compound & symmetry & case & functional & remark & result \\
\hline
Zn$_{25}$Fe$_{2}$Se$_{27}$ & I$\bar{4}$m2, No. 119 & intermediate pair configuration & r2SCAN+rVV10 & doubtful: it includes the strain energy of another functional's geometry & defect pairing energy (negative when pairing is favourable) -0.348 eV \\
Cu4Al & C2/m & - & PBEsol & - & average volume per atom 12.1 Å3/atom \\
Pd9AuSn2 & P4/mmm & - & r2SCAN & - & unit-cell parameter a 4.012 Å; lattice parameter c 11.82 Å \\
PbZnSeTe & P3m1, No. 156 & two-dimensional structure, thickness 1 layer & r2SCAN+D3(BJ) & - & conduction-band effective mass 0.22 m0 \\